Simulation summary

Within r2SCAN on HSE06 geometries, the Cu-Lu pair (Cu_i–Lu_Hf) in baddeleyite-type HfO2 (-1 charge state, S = 1/2, symmetry close to C1) (remark: this charge is never the stable one) is found to have a total spin-up minus spin-down population of the Cu atoms of 0.27 electrons, a total spin-up minus spin-down population of the Hf atoms of 0.37 electrons, a total spin-up minus spin-down population of the Lu atoms of 0.00 electrons and a total spin-up minus spin-down population of the O atoms of 0.36 electrons.
A C atom (in C6H17HfN2S; bonded to 2 H, N and C; one of 2 alike) of the adsorbed product of the step O-Hf(NEtMe)3* + H2S → O-Hf(NEtMe)2(SH)* + HNEtMe (earlier: Hf(NEtMe)4 binds at O-H and loses NEtMe as HNEtMe) on α-cristobalite SiO2(101) with 4.9 Q³ silanols/nm² (at a coverage of 0.61/nm²) was studied in PBEsol ΔSCF on r2SCAN+rVV10 geometries (remark: not checked against measurements; the product may have lower forms), where its C 1s BE shift from C with 2 H, N and C as bonded neighbors in TEMAH vapor equals -0.27 eV.